First-principles data

amorphous-phase In$_2$O$_3$, In atom (bonded to 5 O at 2.08 to 2.44 Å), sample 3, generated by quenching, no defect introduced / r²SCAN with semicore states (remark: such values missed their lab check, which had only other elements; a learned potential made the glass) / C_Q(¹¹⁵In): -180 MHz
gaseous AlH(NMe2)2, name: bis(dimethylamido)hydridoaluminium / ωB97M-V//ωB97X-D3(BJ) / ΔE$_{relax}$ (cation, neutral geometry → cation geometry): -0.25 eV
gas-phase protolysis Ru(EtCp)(dmpd) + CH3OH → Ru(CH3O)(dmpd) + EtCpH, EtCpH: 1-ethylcyclopentadiene, dmpd: 2,4-dimethylpentadienyl / transition-state theory with Eckart tunneling on r²SCAN-D4//ωB97X-D3(BJ) (remark: the same calculation in ωB97M-V missed its lab check on rates) / log10 k at 100 °C (high-pressure limit, k in cm³ molecule⁻¹ s⁻¹): -33.7 / log10 k at 200 °C (high-pressure limit, k in cm³ molecule⁻¹ s⁻¹): -28.8 / log10 k at 300 °C (high-pressure limit, k in cm³ molecule⁻¹ s⁻¹): -26.2 / log10 k at 400 °C (high-pressure limit, k in cm³ molecule⁻¹ s⁻¹): -24.5
reaction Mo(N(CH3)2)(NH)* → Mo(HN(CH3)2)N* on Mo/N-terminated β-Mo2N(001) / rev-vdW-DF2 (remark: this method missed its lab check) / barrier height from the adsorbed reactant to the transition state: 2.21 eV